Computed values

With DFT-PBEsol, we obtain for HfO$_2$ in the tetragonal P42/nmc structure with Er replacing 6.25% of the cations, charge-balanced by vacancies on 1.56% of the O sites (clamped to the polar phase's (111) plane at 0% biaxial strain, in its own lowest orientation, one quasi-random Hf30Er2O63 cell) (remark: the same calculation in r2SCAN+rVV10 missed its lab check; the tetragonal cell is distorted, and is tetragonal only on average) an average low-frequency dielectric constant at constant strain of 34.6, a static ε$_{zz}$ at fixed strain, z along the film normal and the fourfold axis at about 55° to z of 31.1, a smallest principal component of the clamped static dielectric tensor of 22.0, an intermediate principal value of the clamped static dielectric tensor of 34.7 and a highest principal static k value at fixed strain of 47.2.
Calculations on the tin–antimony complex (SnSi–SbSi) in Si-I (charge +1, atom: Sn with 3 Si at 2.52 Å and 1 Sb at 2.74 Å, part of the defect) with r2SCAN ΔSCF (remark: such values missed their lab check, which had only other elements; one k-point can split like atoms by about 0.3 eV) yield a Sn 3d core-level binding energy shift relative to substitutional Sn on the Si site in charge state 0 of 0.57 eV, a Sn 3d BE shift due to initial-state effects, relative to the Sn-on-Si defect at q = 0 of 0.58 eV and a final-state screening term in ΔE$_B$(Sn 3d) relative to Sn_Si(q = 0) of -0.01 eV.
With PBEsol (partly with r2SCAN force constants) + T-matrix and Boltzmann transport, we obtain for aluminum-site molybdenum (MoAl) in 2H-AlN (charge +1, 2 unpaired electrons, no free-carrier scattering, 1e20 defects/cm³) (remark: the same calculation in r2SCAN missed its lab check on dopants that give free carriers; the defect's scattering is probably a little low; leaves out scattering by the defect's spin or reorientation) a mean phonon-defect scattering rate τ⁻¹ at a frequency of 2 THz of 3.5 ns⁻¹, a mean phonon-defect scattering rate τ⁻¹ at a frequency of 3 THz of 220 ns⁻¹, a mean phonon-defect scattering rate τ⁻¹ at a frequency of 4 THz of 150 ns⁻¹, a mean phonon-defect scattering rate τ⁻¹ at a frequency of 6 THz of 99 ns⁻¹, a mean phonon-defect scattering rate τ⁻¹ at a frequency of 8 THz of 91 ns⁻¹ and a mean phonon-defect scattering rate τ⁻¹ at a frequency of 12 THz of 81 ns⁻¹.
With r2SCAN+rVV10//rev-vdW-DF2, we obtain for N$_2$ adsorbed on O-precovered Ru(0001) with 11.8 O atoms per nm² (1.02 nm² cell) (remark: the same calculation in rev-vdW-DF2 missed its lab check on clean surfaces) an adsorption energy E$_{ads}$ (negative = bound) of -0.41 eV and a change in E$_{ads}$ with respect to the pristine surface (positive = less strongly bound) of 0.44 eV.
Calculations on the defect pyrochlore phase of KTaO$_3$ (stress-free) with DFT-PBEsol (remark: not checked against measurements; the defect-pyrochlore cell's phonons weren't tested) yield an energy relative to perovskite of 220.4 meV per formula unit.
With DFT-r2SCAN, we obtain for titanium-site boron (BTi) in tausonite (SrTiO$_3$) a shortest B–O separation, defect charge +3 of 1.43 Å, an off-center displacement of B (charge state +3) of 0.91 Å, a shortest B–O separation, defect charge -1 of 1.39 Å and an off-center displacement of B (charge state -1) of 1.00 Å.
Calculations on the gas-phase reaction Cu(dmap)2 → Cu(CH3N(CH2)CH2CH(CH3)O) + Hdmap (Hdmap: 1-dimethylamino-2-propanol, dmap: 1-dimethylamino-2-propoxide) with rev-vdW-DF2//PBE0-D3(BJ) (remark: the same calculation in ωB97M-V missed its lab check on main-group barriers; the saddle lies below the separated products) yield an enthalpy of activation at 298 K for a single step of 162.7 kJ/mol.
With one-shot HSE06 on r2SCAN+rVV10 orbitals and geometries, we obtain for a free-standing (001) film of 6 cation layers cut from antipolar orthorhombic (Pbca) Hf0.5Zr0.5O2 (indexed on a 10.0 × 5.2 × 5.1 Å cell, Hf and Zr in alternate planes, at +1.5% biaxial strain, bare) (remark: this method missed its lab check; the k-mesh can miss a band edge) an ionization energy from the bulk VBM averaged over both surfaces of 9.04 eV.
With scalar-relativistic r2SCAN, we obtain for a neutral Al atom interacting with a neutral Cd atom in vacuum (lowest electronic state found, spin-unrestricted) a S² expectation value at an internuclear distance of 0.5 Å of 0.76, a S² expectation value at an internuclear distance of 0.6 Å of 0.76, a S² expectation value at an internuclear distance of 0.7 Å of 0.76, a S² expectation value at an internuclear distance of 0.8 Å of 3.76, a S² expectation value at an internuclear distance of 0.9 Å of 3.76 and a S² expectation value at an internuclear distance of 1 Å of 3.75.
Calculations on an O atom (bonded to 4 Zn; 2.58 Å from the defect) at an O vacancy holding two H (charge 0; as two H on metals; the missing O was bonded to 1 In and 3 Zn; nearest metals Zn at 1.9 Å, Zn at 2.1 Å, Zn at 2.3 Å, In at 2.6 Å and Zn at 3.1 Å) in amorphous indium gallium zinc oxide with an atomic ratio of In:Ga:Zn = 1:1:4 with LAK on r2SCAN geometries (remark: such values missed their lab check; a learned potential made the glass) yield a nuclear quadrupole coupling constant C_Q of ¹⁷O of -2.16 MHz.
With optB88-vdW//rev-vdW-DF2, we obtain for the reaction Al(CH3CH(CH2)CH3)3(g) + Rh(CH2CHCH2)(CO)2(g) → RhAl(s) + 3 CH3C(CH2)CH3(g) + 1/2 CH3CHCH2(g) + 1/2 CH2CCH2(g) + 2 CO(g) + 3/2 H2(g) (remark: this method missed its lab check, putting depositions too far uphill) an electronic reaction energy ΔE$_r$ of 1.62 eV, a reaction free energy ΔG(T = 200 °C, p$_i$ = 1 bar for each gas) of -2.71 eV, a reaction free energy ΔG(T = 300 °C, p$_i$ = 1 bar for each gas) of -3.49 eV and a reaction free energy ΔG(T = 400 °C, p$_i$ = 1 bar for each gas) of -4.27 eV.
With DFT-HSE06, we obtain for ZrSb2 (Pnnm) (r2SCAN structure, axes c < a < b) a ballistic-limit conductance per cross-sectional area, current crossing the (001) plane of 0.0801 ×10¹⁵ S/m², a ballistic-limit conductance per cross-sectional area, current crossing the (100) plane of 0.0630 ×10¹⁵ S/m², a ballistic-limit conductance per cross-sectional area, current crossing the (010) plane of 0.107 ×10¹⁵ S/m², a ballistic-limit conductance per cross-sectional area, current crossing the (110) plane of 0.0773 ×10¹⁵ S/m², a ballistic-limit conductance per cross-sectional area, current crossing the (101) plane of 0.0797 ×10¹⁵ S/m² and a ballistic-limit conductance per cross-sectional area, current crossing the (011) plane of 0.0829 ×10¹⁵ S/m².
Calculations on diffusion of interstitial silver in m-HfO$_2$ (path: the lowest for long-range travel within one plane, charge +2) with DFT-r2SCAN (remark: a rival form or path lies close; the supercell may bias an open shell's anisotropy; not checked against measurements) yield a strain derivative of the migration barrier for biaxial strain in the (001) plane (tensile positive) of -180 meV/% and a dE_m/dε (uniaxial stress ∥ [100], tensile ε > 0) of -16 meV/%.
With DFT (LDA), we obtain for a parallel bilayer of H-MoTe2 in AbA BcB stacking (sites lettered from the bottom, anions in capitals, doped by two symmetric gates, carriers at 300 K, atoms held fixed, steps are vacuum above minus below, each extrapolated to the plane midway between the outermost atoms) (remark: the same calculation in r2SCAN+rVV10 missed its lab check) a potential step ΔV at 3×10¹³ cm⁻² hole doping of -54.5 mV, a potential step ΔV at 1×10¹³ cm⁻² hole doping of -64.9 mV, a potential step ΔV at 0.3×10¹³ cm⁻² hole doping of -68.1 mV, a potential step at charge neutrality of -69.4 mV, an electrostatic potential step at n$_e$ = 0.3×10¹³ cm⁻² of -65.7 mV and an electrostatic potential step at n$_e$ = 1×10¹³ cm⁻² of -57.9 mV.
With r2SCAN+rVV10, we obtain for the etch step (*O)2Si(OH)2 + H2O(g) → (*O)Si(OH)3 + *OH (H2O breaking the Si-O back bond; once the site has reacted with 1 H2O) on single-silanol-terminated (101) surface of α-cristobalite SiO$_2$ with a hydroxyl density of 4.9 nm⁻² (1.63 nm² cell) a Si-O distance at the transition state (a bond that the reaction forms) of 1.77 Å, a O-H distance at the transition state (a bond that the reaction forms) of 1.29 Å, an oxygen–hydrogen separation in the transition state for the bond that breaks of 1.15 Å, a silicon–oxygen separation in the transition state for the bond that breaks of 2.00 Å and a TS imaginary frequency (lower bound) of 768 1/cm.
With DFT (LDA), we obtain for Ce-doped polar orthorhombic HfO$_2$ (Pca2₁) with Ce on 25% of cation sites (stress-free, one quasi-random Hf24Ce8O64 cell, lowest unconstrained path found for polarization reversal in 32 formula units) (remark: not checked against measurements) an energy barrier for polarization reversal of 7.9 meV per formula unit.
With r2SCAN+rVV10, we obtain for free-standing α-Al$_2$O$_3$ in the corundum structure (R$\bar{3}$c, (10$\bar{1}$0) slab, thickness = 12 cation layers) (indexed on a 4.8 × 4.8 × 13.0 Å cell, with 3 NH3 taken up on each face per 62 Å² cell) (remark: not checked against measurements) an E$_{surf}$ (mean of both faces, relative to the crystal and free NH3 at 0 K) of 1.3 J/m², an E − E(bulk R$\bar{3}$c corundum + free NH$_3$) at 0 K of 209.7 meV per cation and a binding energy per adsorbed NH$_3$ relative to the pristine film (negative for favorable binding) of -1.729 eV.
Calculations on wurtzite GaN with Lu on 16.7% of the cation sites ((0001) film at +3% biaxial strain, one quasi-random Ga40Lu8N48 cell, uniform polarization reversal through the layered hexagonal structure) with DFT (LDA) (remark: not checked against measurements) yield an energy barrier for polarization reversal of 307.3 meV per formula unit, an E$_{reversed}$ − E$_{initial}$ (dopants fixed in place) of 0.3 meV per formula unit and a ferroelectric polarization P$_s$ along c, half of the total reversal 2P_s of 111.8 μC/cm².
With PBE0-D3(BJ)//ωB97X-D3(BJ), we obtain for the post-reaction complex of the abstraction VCl$_4$ + SiH$_3$ → VCl$_3$ + SiH$_3$Cl in the gas phase (triplet) (remark: not checked against measurements) a H(298 K) − ΣH(free reactants, 298 K) of -231.8 kJ/mol.
Calculations on gaseous Ir(C5Me5)⁻ (quartet, anion of: (pentamethylcyclopentadienyl)iridium) with B2GP-PLYP-D3(BJ)//ωB97X-D3(BJ) yield an electronic energy of the doublet relative to the quartet of 0.65 eV.
Calculations on a free-standing (111) slab, 0.71 nm thick, of Al$_3$Sc (Pm$\bar{3}$m, no. 221) (3 atomic layers, 300 K, current along [10-1]) with RPBE on rescaled r2SCAN geometries (remark: not checked against measurements) yield a ballistic conductance per unit width for a Fermi level shift of -0.2 eV of 5.12 G₀/nm, a ballistic conductance per unit width for a Fermi level shift of -0.1 eV of 2.93 G₀/nm, a ballistic conductance per unit width for a Fermi level shift of +0.1 eV of 4.48 G₀/nm and a ballistic conductance per unit width for a Fermi level shift of +0.2 eV of 5.00 G₀/nm.
Calculations on Sc,F-codoped monoclinic ZrO$_2$ (P21/c) with Sc on 3.12% of cation sites and F on 1.56% of anion sites (stress-free, one quasi-random Zr31ScO63F cell) with HSE06 on r2SCAN+rVV10 geometries (remark: not checked against measurements) yield a calculated band gap E$_g$ (counting any defect levels) of 5.2 eV.
With DFT-PBEsol, we obtain for wz-ZnO alloyed with S at an anion fraction of 2.08% (stress-free, Zn48O47S cell) (remark: not checked against measurements) a longitudinal acoustic velocity along c (open circuit) of 6.35 km s⁻¹.
Calculations on the reaction Ru(chd)(CO)3 → Ru(CO)3* + chd* (with further changes of bonds; Ru(chd)(CO)3 = tricarbonyl(1,3-cyclohexadiene)ruthenium) on clean C54-TiSi$_2$(001) (1.57 nm² cell, gas at 10 Pa) with transition-state theory on optB88-vdW//r2SCAN+rVV10 (remark: r2SCAN+rVV10 missed its lab check on sticking probabilities; a lower path may exist; includes a rearrangement of the surface; other bonds change too; the adsorbed molecule has a nearly broken bond; the slab has a lower form) yield a log10 of the rate constant from the adsorbed state in s⁻¹ at 250 °C of 7.6.